Simulation summary

* the reaction CH3C(CH)C(CH2)CH3* + O* → CH3C(C)C(CH2)CH3* + OH* on Ru(0001): optB88-vdW//rev-vdW-DF2 (remark: not checked against measurements) ΔE_r (each adsorbed species calculated separately) 0.39 eV
* A15 Mo3Sn (Pm-3n), r2SCAN structure: r2SCAN + SOC + Boltzmann transport with a constant mean free path (remark: not checked against measurements) transverse orbital magnetoresistance Δρ/ρ at Bλ = 100 T nm (averaged over three axes) 1.7 %, transverse orbital magnetoresistance Δρ/ρ at Bλ = 1000 T nm (averaged over three axes) 34 %, longitudinal Lorentz-force magnetoresistance Δρ/ρ_0 (three-axis mean, B × mean free path = 100 T nm) 0.21 %, longitudinal Lorentz-force magnetoresistance Δρ/ρ_0 (three-axis mean, B × mean free path = 1000 T nm) 2.7 %
* surface reaction SiH3F* → SiH2F* + H* on the Ni-terminated δ-Ni2Si(100) surface (axes b < a < c): r2SCAN+rVV10//rev-vdW-DF2 (remark: the same calculation in rev-vdW-DF2 missed its lab check; it probably has a faster way to split) forward barrier E_a,fwd, referenced to the adsorbed reactant 0.23 eV, E_a,app (from the gas-phase reactant) -1.90 eV
* the reaction NO* → N* + O* on Sc/Si-terminated ScSi(010) (axes c < a < b): RPBE//rev-vdW-DF2 forward barrier E_a,fwd, referenced to the adsorbed reactant 0.01 eV
* MeOH adsorbed on α-cristobalite SiO2(101) with 4.9 single silanols per nm², coverage 0.61 per nm², intact: RPA+rSE@PBEsol//r2SCAN+rVV10 (remark: the same calculation in CCSD(T)-corrected RPA+rSE missed its lab check) adsorption energy, negative when adsorption is favourable -0.79 eV
* oxygen vacancy in amorphous In–Ga–Zn–O (In:Ga:Zn = 5:1:6), Fermi level at the conduction band minimum, against ½O2: HISS (remark: a learned potential made the glass; not checked against measurements; some of its traps are shallow in r2SCAN, and may ionise in a larger cell) formation energy standard deviation among defect sites, charge 0 0.50 eV
* the gas-phase reaction H2O + Si(O)(OSiH3)2 → Si(OH)2(OSiH3)2, second reactant: a molecular model of a silanone, which is an Si=O; surface modeled: silica: r2SCAN-D4//ωB97X-D3(BJ) (remark: not checked against measurements) heat of reaction ΔH at 298 K -297.2 kJ/mol
* gas-phase reaction Al(CH3CH(CH3)O)(CH3)2 + Si(NH2)(OSiH3)3 → Al(CH3)2(NH2) + Si(OSiH3)3(OCH(CH3)2), second reactant: a molecular model of an amino group on oxide; surface modeled: silicon oxynitride: PBE0-D3(BJ)//ωB97X-D3(BJ) (remark: not checked against measurements) heat of reaction ΔH at 298 K -6.3 kJ/mol
* intermediate of the gas-phase reaction Si(OCH3)3(CH2CH2CH3) + cyclo[OSiH2OSiH2OSiH2] → Si(OCH3)2(CH2CH2CH3)(OSiH2OSiH2OSiH2OCH3), singlet, with both the old and the new bonds; second reactant: a molecular model of a siloxane ring of three Si; surface modeled: silica: r2SCAN-D4//ωB97X-D3(BJ) (remark: not checked against measurements) H(298 K) − ΣH(free reactants, 298 K) 33.0 kJ/mol
* gas-phase electron-impact dissociative ionization TiH3Cl + e⁻ → TiH3⁺ (rearranged) + Cl + 2e⁻: CCSD(T)//ωB97X-D3(BJ) (remark: not checked against measurements; a large triples correction) minimum energy thermochemically required for the reaction at 0 K 11.80 eV
* bixbyite indium sesquioxide, N interstitial (N(i)), in its lowest form at each charge: DFT-HSE06 (remark: not checked against measurements) relaxation volume at charge +3, Fermi level at the top of the valence band 17.8 Å3, charge-state +3 relaxation volume, Fermi level pinned to the conduction band edge 35.6 Å3, minimum dE_f/dε over defect orientations for biaxial tensile strain in the (001) plane, q = +3, E_F at the VBM -238 meV/%, maximum dE_f/dε over defect orientations for biaxial tensile strain in the (001) plane, q = +3, E_F at the VBM -148 meV/%, minimum ∂E_form/∂ε over orientations, uniaxial tension along [110] with lateral relaxation, charge state +3, Fermi level at E_v -80 meV/%, max. dE_f/dε over orientations (uniaxial stress ∥ [110], tensile ε > 0, q = +3, E_F = E_VBM) -36 meV/%
* the gas-phase dissociation PCl5 → PCl4 + Cl: CCSD(T)//ωB97X-D3(BJ) (remark: not checked against measurements) BDE at 0 K 2.38 eV
* bare Cu2O(111), ordered monolayer of the carboxylic acid C5H10O2 (R-COOH → RCOO* + H*, R = butyl, H* on a surface anion): rev-vdW-DF2 (remark: this kind of calculation missed its lab check; a non-stoichiometric surface may be more stable; at one density or more, not every molecule is bonded to the surface; at one density or more, protons moved, so the layer isn't quite the equation's product; at one density or more, includes a rearrangement of the surface) grafting density that minimizes the energy per molecule (candidates 3.23 and 4.84) 3.23 molecules/nm²
* a-InGaZnO4 (low density, 5.53 g/cc), Zn atom (bonded to 4 O; 3.09 Å from the defect) at interstitial H (charge -1; as H on metal; nearest metals Ga at 1.6 Å, Zn at 2.0 Å, Ga at 2.6 Å, Zn at 3.1 Å and In at 3.2 Å): LAK on r2SCAN geometries (remark: such values missed their lab check; a learned potential made the glass; usually not the lowest form at this charge) ⁶⁷Zn C_Q 19.1 MHz
* a single Zr adatom on Zr(0001): RPBE (remark: the same calculation in r2SCAN+rVV10 missed its lab check on barriers; the slab's magnetism may be an artefact) hopping barrier along the easiest diffusion direction 0.028 eV
* gas-phase dissociative electron attachment e⁻ + Ge(OMe)2 → Ge(OMe)⁻ + OCH3: r2SCAN-D4//ωB97X-D3(BJ) (remark: not checked against measurements) minimum energy thermochemically required for the reaction at 0 K 2.96 eV
* OH/NH-terminated β-Si3N4(0001) (6.0 OH/nm², 6.0 NH/nm²), etch step (*N)2SiF2 + HF(g) + NH3(g) → (*N)SiF3 + *NH + NH3(g) (HF breaking the Si-N back bond, with NH3 as the proton's relay; once the site has reacted with 1 HF; the site also has a dative bond to *NH2), 1.50 nm² cell: r2SCAN+rVV10 (remark: the surface is metastable, as it has a lower form) zero-point contribution to ΔE_rxn from separated reactants to separated products 0.13 eV
* CoCl2 (bulk) (R-3m), etch reaction CoCl2(s) + H2(g) → CoHCl(g) + HCl(g): RPBE//r2SCAN+rVV10 (remark: only r2SCAN+rVV10 has a lab check's verdict; a structure isn't fully relaxed) overall reaction energy per atom removed 2.36 eV
* fluorinated β-Ga2O3(010) with 11.6×10¹⁴ F/cm², ligand transfer F* + AlCl3 → Cl* + AlFCl2, which hands Cl to a top Ga atom (originally bonded to 3 F and 2 O), 1.37 nm² cell: transition-state theory on RPBE//r2SCAN+rVV10 (remark: r2SCAN+rVV10 missed its lab check on barriers; a higher saddle may lie on the way; the products lie above the transition state; the surface is metastable, as it has a lower form) log10 of the unimolecular rate constant in s⁻¹ at 150 °C, adsorbed state to transition state 0.4, log10 of the unimolecular rate constant in s⁻¹ at 250 °C, adsorbed state to transition state 2.8, log10 of the unimolecular rate constant in s⁻¹ at 350 °C, adsorbed state to transition state 4.4
* isolated Be⁰–Lu⁰ atom pair, lowest electronic state found, classical scattering by the repulsive part of the potential, by centre-of-mass energy: scalar-relativistic r2SCAN (remark: not checked against measurements) MTCS at 100 eV 2.37 Å², MTCS at 300 eV 1.30 Å², MTCS at 1000 eV 0.604 Å², MTCS at 3000 eV 0.267 Å²
* gaseous ZrCpCl3, name: trichloro(cyclopentadienyl)zirconium: binary-encounter-Bethe (BEB) theory on Hartree-Fock orbitals with an ωB97M-V threshold (remark: not checked against measurements; Hartree-Fock's electronic state may differ from DFT's) total electron-impact ionization cross section Q_ion(10 eV) 0.0506 Å², total electron-impact ionization cross section Q_ion(12 eV) 0.640 Å², total electron-impact ionization cross section Q_ion(15 eV) 2.96 Å², total electron-impact ionization cross section Q_ion(20 eV) 8.15 Å², total electron-impact ionization cross section Q_ion(30 eV) 15.4 Å², total electron-impact ionization cross section Q_ion(50 eV) 21.3 Å²
* gas-phase reaction Ba(dmap)2 + H2O → Ba(OH)(dmap) + Hdmap, dmap: 1-dimethylamino-2-propoxo: PBE0-D3(BJ) (remark: not checked against measurements; the saddle lies below the separated products; the reactants first form a complex; the barrier from the reactants' complex may be much higher) one-step enthalpic barrier at 298 K, measured from the isolated reactants -74.4 kJ/mol, Eyring activation entropy of one step at 298 K and 1 bar, with separated reactants as reference -147 J/(mol K)
* reaction Ni(iPr-dad)2* → Ni(CH3CH(CH3)NCHCHNC(CH3)CH3)(iPr-dad)* + H* on Al/Ni-terminated NiAl(110), iPr-dad: 1,4-diisopropyl-1,4-diazabutadiene: harmonic transition-state theory on rev-vdW-DF2 (remark: this method missed its lab check on barriers) log10(k_f/s⁻¹) at 200 °C 7.1, log10(k_f/s⁻¹) at 300 °C 8.0, log10(k_f/s⁻¹) at 400 °C 8.7, log₁₀(k_−1/s⁻¹), reverse step, per site with θ = 1 for each reacting adsorbate, T = 300 °C -1.7, log₁₀ of the surface reaction probability per collision from the gas phase at 300 °C -0.8
* diamond cubic elemental silicon (Fd-3m), substitutional Cd impurity (Cd(Si)): DFT-HSE06 (+1/0) level relative to the valence band maximum 0.19 eV, (+1/0) level's depth below the conduction band minimum 0.95 eV, (0/-1) level relative to the valence band maximum 0.51 eV, (0/-1) level's depth below the conduction band minimum 0.64 eV; vs expt.: Si (Fd-3m): defect level above the valence band = 0.55 eV (for Cd, acceptor), defect level below the conduction band = 0.45 eV (for Cd, acceptor)
* gas-phase dissociation SiMe3(OiPr)⁺ → SiMe2(OiPr)⁺ + CH3: ωB97M-V//ωB97X-D3(BJ) (remark: not checked against measurements) energy of dissociation at 0 K 0.66 eV
* reaction Ti(N(CH3)2)2(NH2)* + H* → Ti(N(CH3)2)(NH2)* + HN(CH3)2* on N/Ti-terminated TiN(100): rev-vdW-DF2 (remark: this method missed its lab check; the saddle is only one stage's, and another may be higher; DFT didn't follow the whole path) activation barrier with respect to the separately adsorbed reactants 1.26 eV
* an isolated pair of neutral Mo and Hf atoms, lowest electronic state found, classical scattering by the repulsive part of the potential, by centre-of-mass energy: scalar-relativistic LDA (remark: not checked against measurements) MTCS at 100 eV 4.57 Å², MTCS at 300 eV 3.12 Å², MTCS at 1000 eV 1.86 Å², MTCS at 3000 eV 1.05 Å²
* unsupported 6-cation-layer HfO2 (001) slab cleaved from the tetragonal P42/nmc phase, indexed on a 3.6 × 3.6 × 5.2 Å cell, with 1 HF taken up on each face per 25 Å² cell: r2SCAN+rVV10 (remark: not checked against measurements; the film left that phase as it relaxed, and what it became depends on the search; sensitive to the arrangement of H) effective coordination number in cation layer 1, counted from the surface with the higher vacuum level 6.1, effective coordination number in cation layer 2, counted from the surface with the higher vacuum level 6.6, effective coordination number in cation layer 3, counted from the surface with the higher vacuum level 6.7, effective coordination number in cation layer 4, counted from the surface with the higher vacuum level 6.6, effective coordination number in cation layer 5, counted from the surface with the higher vacuum level 6.6, effective coordination number in cation layer 6, counted from the surface with the higher vacuum level 6.0
* S-decorated Σ3(111)/[1-10] coherent twin GB in fcc-Ir, substituting for Ir, 1.3 solute atoms per nm²: LAK + Landauer transport (remark: the same calculation in r2SCAN missed its lab check on pure metals' clean boundaries; may not be converged) increase in resistance-area product over the clean boundary 0.121 fΩ m², RA 0.221 fΩ m², electron reflection coefficient R (mean) 29.1 %, areal Landauer conductance 1.318 ×10¹⁵ S/m²
* amorphous In-Ga-Zn oxide (In:Ga:Zn = 1:2:1), mean spectrum of 8 random O atoms, defect-free, quenched sample 2, 1 eV broadening, energy scale calibrated to ZnO's measured peak: r2SCAN with half a core hole (remark: such values missed their lab check; a learned potential made the glass) X-ray absorption onset E_onset at the O K edge (0.25 Mb criterion) 531.85 eV, O K-edge absorption centroid position in the 528–548 eV window 539.01 eV, location of the 1st of 2 maxima in the O K-edge absorption cross-section 535.7 eV, energy of the 2nd of 2 peaks in the O K-edge XANES 538.3 eV
* the gas-phase reaction [ZnEt2]2 → 2 ZnEt2: ωB97M-V//PBE0-D3(BJ) (remark: not checked against measurements; the dimer is a loose pair) ΔH_diss(298 K) 24.1 kJ/mol, Gibbs free energy of reaction at 298 K and 1 bar -29 kJ/mol, Gibbs free energy of reaction at 500 K and 1 bar -69 kJ/mol, Gibbs free energy of reaction at 700 K and 1 bar -108 kJ/mol
* gas-phase reaction Si(CH3)3(OCH3) + SiH3NHSiH3 → Si(CH3)3(N(SiH3)2) + CH3OH, second reactant: a molecular model of an imide bridge; surface modeled: silicon nitride: transition-state theory with Eckart tunneling on r2SCAN-D4//ωB97X-D3(BJ) (remark: not checked against measurements) log10 of the high-pressure-limit rate constant (cm³ molecule⁻¹ s⁻¹) at 100 °C -38.0, log10 of the high-pressure-limit rate constant (cm³ molecule⁻¹ s⁻¹) at 200 °C -33.4, log10 of the high-pressure-limit rate constant (cm³ molecule⁻¹ s⁻¹) at 300 °C -30.4, log10 of the high-pressure-limit rate constant (cm³ molecule⁻¹ s⁻¹) at 400 °C -28.2